Ni5 V1 (C2/m, monoclinic), uniaxial strain ∥ [001]: +1.5% by r²SCAN -> average volume per atom 11 A^3/atom
Br2 Cl2 Li2 Zn1 (Cmmm, orthorhombic) by r²SCAN -> formation energy -1.6 eV per atom
CaFeO2 (P4/mmm) by HSE -> maximum local spin moment 3.550 Bohr magnetons
Nb1 Pt2 Ta1 (C2/m, monoclinic), +2.4% biaxial strain parallel to (001), zero out-of-plane strain by PET-MAD-S 1.6 (machine-learned potential) -> total energy per atom referenced to zero strain 29.40 meV/atom, average in-plane stress (tensile positive) 11.39 GPa
Ag1 Pt1 Ti4 (Cmmm, orthorhombic) by HSE (remark: doubtful: it relaxed to a cell whose proportions differ from the given one's by over 8%) -> frequency of the lowest Γ-point optical mode (negative values denote imaginary frequencies) 36.04 cm^-1
F6 Sr1 Te1 (C2/m, monoclinic) by HSE -> elastic Debye temperature θ_D 266.1 K
As1 Bi2 P1 Y4 (P2/m, monoclinic) by r²SCAN -> density of states within about 0.2 eV of the Fermi energy 0.141 states/eV per atom
Cd3 Te4 Zn1 (Pmm2, orthorhombic) by DD-RSH-CAM -> calculated electronic band gap 1.8 eV
RhCu2Al4 (Cmmm) by r²SCAN -> density ρ 5.629 g/cm³, ⟨d_NN⟩ 2.525 angstrom, a-axis lattice constant 6.083 angstrom, b 8.074 angstrom, unit-cell edge length c 4.059 angstrom, average nearest-neighbor distance at the 12-coordinate Rh site 2.650 angstrom
Rb2 S4 Sc1 Y1 (P2/m, monoclinic) by r2SCAN+D3(BJ)-ATM -> calculated minimum vertical band gap 2.321 eV
Br4 Cl2 Li2 Re1 (P-1, triclinic) by BEEF-vdW (remark: not the ground state) -> formation energy -1.1 eV per atom
Co2AgSi2 (P4/mbm), on the lattice of Co2CuSi2 by GGA-PBEsol -> resistivity ρ at 300 K 11 μΩ-cm
Nb1 V1 W1 (I4mm, tetragonal) by GGA-PBEsol -> density of states within about 0.2 eV of the Fermi energy 1.040 states/eV per atom, average electron speed at the Fermi level 4.543 10⁵ m/s, Hill shear modulus 40.58 GPa, E_VRH 114.8 GPa, c11 328.9 GPa, c12 181.7 GPa
Ge1 S2 Se2 Si1 (Imma, orthorhombic) by rVV10 -> CBM effective mass 0.25 m0
B1 In4 P4 Sb1 (R3m, rhombohedral), external pressure of 3 GPa by SevenNet-l3i5 (machine-learned potential) (remark: doubtful: it relaxed to a cell whose proportions differ from the given one's by over 8%) -> frequency of the lowest Γ-point optical mode (negative values denote imaginary frequencies) 22.02 cm^-1
Mo1 O2 S2 Tl2 (C2/c, monoclinic), with the lattice vectors of K2MoO2S2 by HSE12s -> calculated electronic band gap 2.7 eV